At the GGA-PBEsol level, a neutral Zn vacancy in SrCa2Zn2Si2 (R-3m) (28-atom cell, from the pure elements) shows a formation enthalpy of 1.46 eV.
At the DFT-LDA level, a neutral Zr vacancy in yttrium zirconium nitride (Y5Zr3N8) (R-3m) (32-atom supercell, referenced to the pure elements) (remark: doubtful: it includes the strain energy of another functional's geometry) shows a formation enthalpy of 6.46 eV.
At the SevenNet-0 (machine-learned potential) level, a neutral Ti vacancy (site 1 of 2) in Ti3NTe (Cmcm) (30-atom cell, from the pure elements) shows a formation enthalpy of 2.45 eV.
According to SevenNet-0 (machine-learned potential), a neutral Pt vacancy (site 4 of 7) in intermetallic Fe3Pt13 (Amm2) (32-atom supercell, Fe-rich conditions) has a formation enthalpy of 0.46 eV.
At the r²SCAN level, a neutral Cu vacancy (next to 3 Cu, 8 Ni and 1 Ta) in TaNi6Cu5 (P2/m) (24-atom cell, from the pure elements) shows a formation enthalpy of 1.75 eV.
According to vdW-DF2, a neutral Ag-on-Pd antisite in intermetallic Ca2Pd3Ag (R-3m) (24-atom supercell, referenced to the pure elements) (remark: doubtful: it includes the strain energy of another functional's geometry) has a formation enthalpy of 0.88 eV.
According to HSE, a neutral Se vacancy (next to 2 Cd, 1 Hg and 1 Zn) in cadmium mercury zinc selenide (Cd3HgZn2Se6) (Cm) (36-atom supercell, referenced to the pure elements) has a formation enthalpy of 2.15 eV.
At the r²SCAN+D3(BJ) level, a neutral W-on-Mo antisite (site 2 of 2) in tantalum tungsten molybdenum sulfide (TaWMo2S8) (Pm) (24-atom supercell, referenced to the pure elements) shows a formation enthalpy of 0.20 eV.
According to r²SCAN, a neutral Mg-on-Si antisite (site 1 of 2) in magnesium silicide (P-62m) (54-atom supercell, Mg-rich conditions) has a formation enthalpy of 1.89 eV.
At the HSE level, a neutral Sb-on-In antisite (site 3 of 8) in In8P6AsSb (Pm) (32-atom cell, from the pure elements) (remark: doubtful: it includes the strain energy of another functional's geometry) shows a formation enthalpy of 2.00 eV.
According to MACE-MPA-0 (machine-learned potential), a neutral Al vacancy (site 1 of 5) in Ga2Al5P4As3 (R3m) (42-atom supercell, referenced to the pure elements) has a formation enthalpy of 4.06 eV.
At the GGA-PBEsol level, a neutral Te vacancy (site 5 of 5) in Cd4Hg3Se2Te5 (P1) (28-atom supercell, referenced to the pure elements) shows a formation enthalpy of 1.52 eV.